Computed values

r2SCAN+U predicts that orthorhombic NiFeO5P (010) (Pnma, #62) (outermost layer half a plane of Ni, subsurface O) has a γ_surf of 1.2 J/m2.